Computed values

1. Co2ZrSi2 (space group I4/mmm), (100) surface, 3.7 Å film: PBE DOS within ~0.2 eV of E_F 0.897 states/eV per atom
2. half-Heusler ScPdSb (110), 4.4 Å thin film: PBEsol ionisation energy 4.04 eV
3. cubic ZrSn3C4 (space group P-43m, no. 215): PBE average volume per atom 16.6 Å^3/atom
4. MnP-type NiSi (space group Pnma, no. 62), Au-on-Ni substitution, doped with 12.5% gold: AM05 DOS within ~0.4 eV of E_F 0.329 states/eV per atom
5. rhombohedral PbSnSTe (space group R3m, no. 160), neutral vacancy on the Sn sublattice, 28 atoms per supercell, pure elements as reference: PET-OMat-S (machine-learned potential) formation energy E_f 0.93 eV
6. monoclinic NbSe2Br2 (space group C2/m, no. 12): PET-OMAD-S+D3(BJ) (machine-learned potential) formation energy -0.90 eV atom⁻¹
7. monoclinic HfCoNiSi2 (010) (space group C2/m, no. 12), 7.4 Å thin film: r2SCAN+rVV10 E_vac − E_F 4.76 eV
8. orthorhombic NaAuPb (110) (space group Fmmm, no. 69), 7.3 Å thin film: PBEsol E_vac − E_F 3.44 eV
9. monoclinic In2Ga2AlP4As (space group Cm, no. 8): r2SCAN density ρ 4.338 g/cm³, nearest-neighbor distance averaged over all atoms 2.414 Å, lattice parameter along the a axis 13.30 Å, b-axis lattice constant 3.999 Å, lattice constant c 9.824 Å, conventional-cell β 119.4 °
10. monoclinic AlInGa4P4As2 (010) (space group Cm, no. 8), 17.8 Å thin film: HSE06@PBE ionisation energy 5.55 eV
11. monoclinic ZrS2 (space group P2_1/c, no. 14), neutral interstitial Cu, sulfur-rich, 24 atoms/cell: r2SCAN+SOC (remark: doubtful: it includes the strain energy of another functional's geometry) formation energy E_f 0.54 eV
12. tetragonal Ba2TiTaO6 (space group P4/mmm, no. 123), neutral vacancy on the O sublattice (next to 1 Ta and 1 Ti), 30 atoms per supercell, pure elements as reference: BLYP (remark: doubtful: it includes the strain energy of another functional's geometry) formation energy E_f 6.53 eV
13. rock-salt CdO (001), 7.2 Å thin film: PBE surface energy σ 0.54 J/m^2; vs measured: CdO (Fm-3m): mean surface energy = 0.5 J/m² (rough surface enthalpy from heat of dissolution of powder, heat of solution calorimetry)
14. monoclinic Mg2MnB6 (space group C2/m, no. 12): PBEsol minimum interatomic distance 1.716 Å
15. rock-salt MgSe (001) (space group Fm-3m, no. 225), 13.6 Å thin film: r2SCAN calculated bandgap 2.46 eV; vs measured: bulk MgSe (zinc blende, F-43m): band gap = 4.05 eV (300 K)
16. MnP2GeSe6 (space group C2): PBE electron effective mass m* 1.32 m₀
17. orthorhombic InGa4P5 (space group Imm2, no. 44), neutral vacancy on the Ga sublattice (site 1 of 2), 30 atoms per supercell, pure elements as reference: MACE-MPA-0+D3(BJ) (machine-learned potential) formation energy E_f 2.77 eV
18. ZrSn2GeO8 (space group I-4): PBEsol average volume per atom 10.9 Å^3/atom
19. rhombohedral GeSb2Se4 (space group R-3m, no. 166): r2SCAN DOS within ~0.4 eV of E_F 0.388 states/eV per atom
20. orthorhombic MgHf2O5 (space group Cmcm, no. 63): SevenNet-0 (machine-learned potential) average volume per atom 13.5 Å^3/atom
21. hexagonal FePd (10-10) (space group P6_3/mmc, no. 194), 4.6 Å thin film: PBE net magnetization 1.67 μ_B/atom
22. rhombohedral Si2GeSn (11-20) (space group R3m, no. 160), 4.1 Å thick hydrogen-passivated film: PET-OMat-S (machine-learned potential) surface energy γ relative to the bulk crystal and gas-phase H2 0.096 J/m^2
23. InBP2 (space group P-4m2), Al substituting for B, 1 in 8: optB88-vdW (remark: doubtful: it includes the strain energy of another functional's geometry) energy of substitution -2.07 eV
24. rhombohedral Ni2O3 (space group R-3c, no. 167): SevenNet-0 (machine-learned potential) VRH shear modulus G 28.35 GPa, Young's modulus E in the Hill approximation 79.36 GPa, elastic stiffness c11 167.3 GPa, elastic stiffness c12 114.6 GPa, elastic stiffness c13 103.4 GPa, elastic stiffness c33 216.3 GPa